First-principles data

Task: estimate the DD-PBE0 on HSE06 geometries result for the C–C complex (C_O–C_O) in beta-Ga₂O₃ (C2/m) (charge -1, spin 1/2, on the O site with 3 Ga at a mean 1.87 Å and the O site with 3 Ga at a mean 1.87 Å, about C2h symmetry, nucleus: Ga with 3 O at 1.85 to 1.87 Å and 1 C at 1.99 Å, 1.99 Å from the atom with the most spin, mean of 4 alike).
Answer: ⁶⁹Ga nuclear quadrupole coupling eQV_zz/h -22.1 MHz and spin density integrated over the atom's Voronoi cell 0.067 electrons

Q: What does hybrid DFT (HSE06) give for the Fe–H complex (Fe_Ga–Hᵢ) in wurtzite GaN (charge 0, spin 2, about Cs symmetry, nucleus: Ga with 4 N at 1.93 to 1.96 Å, 2.75 Å from the atom with the most spin, mean of 2 alike)?
A: The ⁶⁹Ga nuclear quadrupole coupling eQV_zz/h is -7.01 MHz, the nuclear quadrupole coupling asymmetry η is 0.53, the spin density integrated over the atom's Voronoi cell is 0.001 electrons, the atomic s spin population ρ_s (PAW sphere) is 0.001 electrons, the p-orbital spin population in the atom's PAW sphere is 0.001 electrons and the d-orbital spin population in the atom's PAW sphere is 0.002 electrons.